DFT results

SrLu2ZnO5 [I4/mcm]; r2SCAN meta-GGA; atomic volume: 12.5 Å^3/atom
double perovskite Sr2ScNbO6 [P21/c]; r2SCAN meta-GGA; atomic volume: 13.1 Å^3/atom
Y3Fe4Ni2Ge3Si3 [Imm2]; r2SCAN meta-GGA; bulk modulus K: 118 GPa
LiMgN [Pnma]; HSE06 hybrid DFT; net magnetic moment μ: 0.00 Bohr magnetons per atom
BeSiN2 [P-4m2]; HSE06 hybrid DFT; net magnetic moment μ: 0.00 Bohr magnetons per atom
NaBiS2 [R-3m]; DFT (PBE); density: 5.02 g/cm3; E_coh per atom: 3.19 eV per atom
CsI [R-3]; DFT (PBE); net magnetic moment μ: 0.00 Bohr magnetons per atom
La2Hf2N7 [C2/m]; r2SCAN meta-GGA; density: 7.57 g/cm3; decomposition energy ΔE_d (compound minus competing phases): 312 meV/atom; E_coh per atom: 6.02 eV per atom; total density of states (TDOS) at E_F: 0.27 per eV per atom
Cs2BaGe4 [R3m]; r2SCAN meta-GGA; enthalpy of formation: -0.39 eV per atom
MgP2O4F4 [C2/c]; r²SCAN+rVV10; density: 2.86 g/cm3; decomposition energy ΔE_d (compound minus competing phases): -8 meV/atom; E_coh per atom: 5.00 eV per atom
Ca2Cu2In [P4/mbm]; r2SCAN meta-GGA; density: 4.80 g/cm3; E_coh per atom: 3.11 eV per atom; total density of states (TDOS) at E_F: 0.55 per eV per atom
BeFe2(TeO3)4 [Cc]; r²SCAN+U; largest atom-resolved magnetic moment: 3.80 μB; magnetization: 0.00 T; energy advantage of parallel spin alignment over the best alternative arrangement: -6.1 meV per magnetic atom